Formula & Case & Theory & Remark & Shortest bond from adsorbate Al to surface Ir [Å] & Shortest bond from adsorbate Al to surface Al [Å] & Shortest bond from adsorbate C to surface Ir [Å] & Shortest bond from adsorbate H to surface Ir [Å] & Longest Al-C bond length within the adsorbate [Å] & Al-H bond length within the adsorbate [Å] \\
\hline
AlH(CH3)2 adsorbed on the F-precovered (9.8 nm⁻²), Al/Ir-terminated IrAl(110) surface & supercell area of 1.02 nm² & rev-vdW-DF2 & the surface itself rearranges; the layer rearranges into a higher form than its reference, and a lower one may exist; an adsorbed state may be short-lived; it may split as it lands; the layer has a lower arrangement that the search missed; the search may have missed a lower arrangement of the layer; may include a further rebuilding of the surface & 2.73 & 2.89 & 2.25 & 1.64 & 2.28 & 1.98 \\